Simulation summary

Dy4Ir7Sb6 in Im-3m, No. 229 / DFT-PBE / V/N 20.0 A^3/atom
Sr2BC2N2(CN) in P2_1/m, No. 11 / DFT (r2SCAN) / V/N 16.4 A^3/atom
Cr3F8 in Cmmm, No. 65 / r2SCAN+U / V/N 16.3 A^3/atom
HfIrH in Cmcm, No. 63, no spin / DFT (r2SCAN) / V/N 12.8 A^3/atom